DFT results

At the r2SCAN meta-GGA level, SnMg3Sc4 (space group R-3m, #166) shows a mean net atomic charge of Sc from Bader analysis of 1.04 e, a mean net atomic charge of Mg from Bader analysis of -0.44 e and a mean net atomic charge of Sn from Bader analysis of -2.84 e.

According to r2SCAN meta-GGA, RuBi2CaO6 (space group C2, #5) has a shear elastic modulus of 22.7 GPa, a Young modulus of 60.5 GPa, a Poisson's ratio of 0.33, a density ρ of 7.78 g/cm³, a hydrostatic bulk modulus of 55.2 GPa and a universal anisotropy factor A_U of 18.

At the r2SCAN meta-GGA level, Y2SmPmN4 (space group P2/m, #10) shows a formation energy from the elements of -1.82 eV per atom.

At the r2SCAN+U level, Ca3Fe3As4O16 (space group P21/c, #14) shows a distance between the nearest arsenic and oxygen atoms of 1.66 Å, a distance between the nearest iron and oxygen atoms of 2.00 Å and a distance between the nearest calcium and oxygen atoms of 2.28 Å.

At the r2SCAN meta-GGA level, Ru2Sr2Ge2N (space group C2/m, #12) shows a shear elastic modulus of 40.4 GPa, a Young modulus of 102 GPa, a Poisson's ratio of 0.26, a density ρ of 6.32 g/cm³, a hydrostatic bulk modulus of 69.7 GPa and a universal anisotropy factor A_U of 1.2.

According to r2SCAN+U, Mn4La2Ba2O11 (space group Cmmm, #65) has a shear elastic modulus of 84.1 GPa, a Young modulus of 212 GPa, a Poisson's ratio of 0.26, a density ρ of 6.40 g/cm³, a hydrostatic bulk modulus of 145 GPa and a universal anisotropy factor A_U of 0.10.

At the r2SCAN meta-GGA level, Ir6RuCo (space group P4/mmm, #123) shows a distance between the nearest cobalt and iridium atoms of 2.69 Å, a nearest-neighbour Ir–Ir distance of 2.69 Å and a distance between the nearest ruthenium and iridium atoms of 2.69 Å.

At the r2SCAN meta-GGA level, WMoPt3 (space group C2/m) shows a width of the hyperbolic region of 0.00 eV and a ⟨ε_2^inter⟩ (800–2500 nm) of 67.

At the r2SCAN+rVV10 shifted to the HSE06 gap level, SnBaS3 (space group C2/c, #15) shows a refractive index at 34° from [001] at a wavelength of 589 nm of 2.68, a real part of the refractive index at 589 nm with the electric field 24° off the a axis of 2.89 and a refractive index n along [010] at λ = 589 nm of 3.03.

At the r2SCAN meta-GGA level, AcZnTaO5 (space group C2/c) shows a Ta-site V_zz of 11.2 ×10²¹ V/m², an EFG asymmetry (Ta) of 0.22, an absolute value of eQV_zz/h at the tantalum nucleus of 861 MHz and a highest NQR transition frequency for Ta of 183 MHz.

At the r2SCAN+rVV10 level, PaHg2K3Se6 (space group C2/m, #12) shows a calculated smallest same-k valence-to-conduction gap with SOC of 1.54 eV.

According to r2SCAN meta-GGA, niobium dioxyfluoride (NbO2F) (space group Imma, #74) has a Nb 4d electron count per atom (filled states) of 2.4, an occupied Nb 4d band center relative to the valence band maximum of -3.65 eV, an O 2p electron count per atom (filled states) of 4.8, an occupied O 2p band center relative to the valence band maximum of -2.00 eV, a F 2p electron count per atom (filled states) of 5.5 and an occupied F 2p band center relative to the valence band maximum of -4.22 eV.

At the HSE06 hybrid DFT level, MnAg2Te3 (space group C2/c, #15) shows a calculated band gap of 0.00 eV.

According to r2SCAN meta-GGA, SnSc4N2S (space group P-6m2, #187) has an atomic volume of 15.7 Å^3/atom.

At the r2SCAN meta-GGA level, Zr2Rh (space group Pnma) shows a reflectivity for light of wavelength 450 nm of 46 %, a reflectivity for light of wavelength 550 nm of 49 %, a reflectivity for light of wavelength 633 nm of 51 % and a reflectivity for light of wavelength 650 nm of 51 %.

At the r2SCAN+rVV10 level, Hf2RbSe4 (space group C2/m, #12) shows a DOS at E_F with SOC of 0.34 per eV per atom.